formula  space group  system  theory  remark  result  lab value
Au2CuZn  P4/mmm  -  GGA-PBEsol  -  DOS within ~0.2 eV of EF 0.278 states/eV per atom; elastic stiffness constant C11 160.8 GPa; elastic stiffness constant C12 154.9 GPa; elastic stiffness constant C13 157.4 GPa; elastic stiffness constant C33 153.0 GPa; elastic stiffness constant C44 68.85 GPa  -
hexagonal SiGe  P63/mmc  -  GFN1-xTB (tight binding)  -  DOS within ~0.2 eV of EF 0.500 states/eV per atom; average Fermi velocity 6.370 10⁵ m/s; E − EZB 367.2 meV/atom  -
tau-AlMn  -  ε_biax = -2.4% in the (110) plane, all other strains zero  SCAN  -  DOS within ~0.2 eV of EF 0.475 states/eV per atom; average Fermi velocity 5.424 10⁵ m/s; spin polarization near EF -44.82 %; largest atomic spin magnetic moment 2.621 Bohr magnetons; strain energy per atom 11.81 meV/atom; average in-plane stress (tensile positive) -7.091 GPa  unstrained AlMn (τ, P4/mmm): ordered moment 1.94 μB (for Mn)
hexagonal InTaTiC  P63mc  -  GGA-PBEsol  -  DOS within ~0.2 eV of EF 0.331 states/eV per atom; VRH shear modulus G 108.4 GPa; modulus of elasticity (Hill average) 267.5 GPa; elastic stiffness constant C11 317.6 GPa; elastic stiffness constant C12 96.79 GPa; elastic stiffness constant C13 99.08 GPa  -
Ag7Pt  Fm-3m  -  GGA-PBEsol  -  DOS within ~0.2 eV of EF 0.234 states/eV per atom; VRH shear modulus G 46.08 GPa; modulus of elasticity (Hill average) 124.5 GPa; elastic stiffness constant C11 172.9 GPa; elastic stiffness constant C12 121.3 GPa; elastic stiffness constant C44 67.98 GPa  -
tetragonal CuTiZr  P4/nmm  -  GGA-PBEsol  -  DOS within ~0.2 eV of EF 0.675 states/eV per atom; VRH shear modulus G 45.99 GPa; modulus of elasticity (Hill average) 122.9 GPa; elastic stiffness constant C11 181.6 GPa; elastic stiffness constant C12 74.43 GPa; elastic stiffness constant C13 112.6 GPa  -
tetragonal Zn4Ag3Pd  P4/mmm  -  N12  -  DOS within ~0.2 eV of EF 0.289 states/eV per atom  -
ZrNbAl4  F-43m  +0.5% biaxial strain in the (001) plane  MS0  -  DOS within ~0.2 eV of EF 0.363 states/eV per atom; strain energy per atom 0.710 meV/atom; average in-plane stress (tensile positive) 1.452 GPa  -
rhombohedral AlRuBiLaO6  R3  12 GPa  PBEsol+SOC  -  DOS within ~0.2 eV of EF 0.430 states/eV per atom; largest atomic spin magnetic moment 0.663 Bohr magnetons; maximum absolute site-resolved orbital moment m_orb 0.062 Bohr magnetons  -
Ga2Sb  P63/mmc  +2.4% uniaxial strain along [0001], other dimensions held  optB86b-vdW  -  DOS within ~0.2 eV of EF 0.419 states/eV per atom  -
tetragonal RhZrMg  P4/nmm  -  GGA-PBEsol  -  DOS within ~0.2 eV of EF 0.546 states/eV per atom; VRH shear modulus G 55.16 GPa; modulus of elasticity (Hill average) 137.2 GPa; elastic stiffness constant C11 179.2 GPa; elastic stiffness constant C12 80.16 GPa; elastic stiffness constant C13 58.04 GPa  -
trigonal Pd2LaBaP2  P-3m1  -  HSEsol+SOC  -  DOS within ~0.2 eV of EF 0.207 states/eV per atom  -
ScNiGe  P63mc  -  SG4  -  DOS within ~0.2 eV of EF 0.609 states/eV per atom  -
hexagonal Hf2S  P63/mmc  -  rSCAN  doubtful  DOS within ~0.2 eV of EF 0.424 states/eV per atom  -
CdBi4Sb4Se  R3m  on the lattice of CdIn4Sb4Se  optB88-vdW  -  DOS within ~0.2 eV of EF 0.525 states/eV per atom  -
orthorhombic Mo7W  Cmmm  -  HSE  -  DOS within ~0.2 eV of EF 0.483 states/eV per atom  -
hexagonal AlAuZr  P63mc  -  LDA  -  DOS within ~0.2 eV of EF 0.303 states/eV per atom  -
rhombohedral HfSc2N2  R-3m  -  r²SCAN  -  DOS within ~0.2 eV of EF 0.514 states/eV per atom; polarization-averaged intraband plasma energy 2.921 eV; c-axis Drude plasma frequency 2.201 eV; orientation-averaged ρλ product 19.07 10⁻¹⁶ Ω m²; ρλ perpendicular to the c-axis 16.17 10⁻¹⁶ Ω m²  -
monoclinic Hf5Se  C2/m  -  HSE  -  DOS within ~0.2 eV of EF 0.737 states/eV per atom  -
hexagonal CuLaSi  P-6m2  -  r²SCAN  -  DOS within ~0.2 eV of EF 0.639 states/eV per atom; average Fermi velocity 2.507 10⁵ m/s; polarization-averaged intraband plasma energy 2.625 eV; ωp (basal plane) 2.961 eV; c-axis Drude plasma frequency 1.770 eV; orientation-averaged ρλ product 28.27 10⁻¹⁶ Ω m²  -
Pd4AuSn  C2/m  +1.5% uniaxial strain along [001]  HSE  -  DOS within ~0.2 eV of EF 0.289 states/eV per atom; strain energy per atom 0.795 meV/atom; uniaxial stress σ (positive in tension) 1.065 GPa  -
cubic AlFe3  Fm-3m  -  LDA+SOC  -  DOS within ~0.2 eV of EF 1.095 states/eV per atom; largest atomic spin magnetic moment 2.181 Bohr magnetons; maximum absolute site-resolved orbital moment m_orb 0.047 Bohr magnetons  ordered moment 1.46 μB (D03, for Fe, Fe1 site)
tetragonal Nb3MoC2N2  P4/mmm  -  GGA-PBEsol  -  DOS within ~0.2 eV of EF 0.425 states/eV per atom; VRH shear modulus G 174.8 GPa; modulus of elasticity (Hill average) 447.0 GPa; elastic stiffness constant C11 722.2 GPa; elastic stiffness constant C12 172.2 GPa; elastic stiffness constant C13 132.8 GPa  -
orthorhombic LuSi  Cmcm  -  LDA  -  DOS within ~0.2 eV of EF 0.472 states/eV per atom  -